First-principles data

Formula; Case; Functional; Remark; Arrhenius Ea for molecular desorption at 250 °C [eV]; log₁₀ of the Arrhenius prefactor for desorption of the intact molecule, in s⁻¹, at 250 °C; log10 of the rate coefficient for molecular desorption in s⁻¹ at 150 °C; log10 of the rate coefficient for molecular desorption in s⁻¹ at 250 °C; log10 of the rate coefficient for molecular desorption in s⁻¹ at 350 °C
model native oxide of W: a-WO₃, 4.1 OH nm⁻²; "bis(ethylcyclopentadienyl)ruthenium adsorbed on a full inhibitor layer of bis(dimethylamino)dimethylsilane (bound by SiMe2(NMe2)2 + 2 H* → SiC4H13N* + C2H7N; 2.0 per nm²), less one molecule per cell,, surface cell area 1.46 nm²"; transition-state theory on r2SCAN+rVV10; "not checked against measurements; one patch of a glass that a learned potential made; with estimated vibrations"; 0.98; 18.2; 6.6; 8.8; 10.3
bare (110) face of tungsten; "tricarbonyl(cycloheptatriene)molybdenum adsorbed on a full inhibitor layer of trimethoxy(propyl)silane (bound by Si(nPr)(OMe)3 → SiC5H13O2* + CH2O* + ½ H2; 2.0 per nm²), surface cell area 1.48 nm²"; transition-state theory on r2SCAN+rVV10; "not checked against measurements; with estimated vibrations"; 0.77; 17.9; 8.8; 10.5; 11.7